Simulation summary

Formula; Space group; Functional; Remark; Maximum over directions of the lattice thermal conductivity (LTC) at 300 K using r²SCAN with a dispersion correction [W/(m·K)]
beta-O₅V₂; -; r2SCAN+D4; -; 11.1
potassium lithium telluride (KLiTe); P4/nmm, #129; r2SCAN meta-GGA; -; 2.82
1T-HfSe2; P-3m1; r2SCAN+D4; -; 11.5
GeSiTe₃; P3̄1m, #162; r2SCAN+rVV10; "without scattering by electrons; metallic, and in good metals electrons carry most of the heat; the lattice part leaves out scattering by electrons, so may be too high"; 3.0
GeInSe; R3̄m, #166; r2SCAN+rVV10; -; 16.2
AsSe₂; C2, #5; r2SCAN+D4; -; 1.3
GaS2; P-1; r2SCAN+D4; -; 11.6
ordered GeSe₀.₂₅S₀.₇₅; P1̄, #2; r2SCAN+D4; -; 7.5
bismuth scandium sulfide (BiScS₃); P2₁/m, #11; r2SCAN+D4; -; 6.8
GeHfTe₄; Cmc2₁, #36; r2SCAN+rVV10; -; 6.4
SbScSe₃; P2₁/m, #11; r2SCAN+D4; -; 6.3
bismuth copper oxide (BiCuO₂); P2₁/m, #11; r2SCAN+rVV10; -; 6.8
ScAsS3; P21/m; r2SCAN+D4; -; 9.8
magnesium gallium selenide (Mg₂Ga₂Se₅); P3̄m1, #164; r2SCAN+rVV10; -; 7.5
HfS₅SeZr; Pm, #6; r2SCAN+D4; -; 17.2
Ge3AsP2; C2/m; r2SCAN+D4; -; 40.9